{"compound": "RhSn2", "space_group": "I4/mcm", "system": "(101) surface", "method": "r2SCAN", "surface energy [J/m2]": 0.83}
{"compound": "Pt3Ir5Mo", "space_group": "Imm2", "method": "r2SCAN", "magnetic moment [μB/atom]": 0.00}
{"compound": "BiEu2O", "space_group": "I4/mcm", "method": "r²SCAN+rVV10", "volume [Å³/atom]": 26.1}
{"compound": "AlW2Ti2C3", "space_group": "P-6m2", "method": "r2SCAN", "density [g/cm³]": 9.34, "cohesive energy [eV/atom]": 6.97, "states at Fermi level [per eV per atom]": 0.416}
{"compound": "InOBr", "space_group": "Pmmn", "method": "rev-vdW-DF2", "volume [Å³/atom]": 21.7}
{"compound": "Tc3W", "space_group": "P63/mmc", "system": "(11-20) surface plane", "method": "r2SCAN", "surface energy [J/m2]": 2.59}
{"compound": "Ru3Co3W2", "space_group": "P-6m2", "method": "r2SCAN", "shear modulus [GPa]": 140, "Young's modulus [GPa]": 357}
{"compound": "Pb2Ti3O8", "space_group": "C2/m", "method": "r2SCAN", "bulk modulus [GPa]": 76}
{"compound": "LaFe3Si2", "space_group": "P63/mmc", "method": "r2SCAN", "density [g/cm³]": 6.14, "energy above competing phases [meV/atom]": -41, "cohesive energy [eV/atom]": 5.00, "states at Fermi level [per eV per atom]": 0.51}
{"compound": "ZrInAgF8", "space_group": "Cc", "method": "r2SCAN", "depth of the self-trapped hole's level [eV]": 3.09, "hole self-trapping energy [eV]": 1.51}
{"compound": "Hf2GeSeS4", "space_group": "R3m", "system": "start: r²SCAN", "method": "G₀W₀@r²SCAN", "least direct gap by G0W0 from r2SCAN [eV]": 2.18, "excess of the least direct gap over the band gap by G0W0 from r2SCAN [eV]": 0.68}
{"compound": "V2Ba4O8Te", "space_group": "Cc", "system": "(010) surface plane", "method": "r2SCAN", "surface energy [J/m2]": 0.60}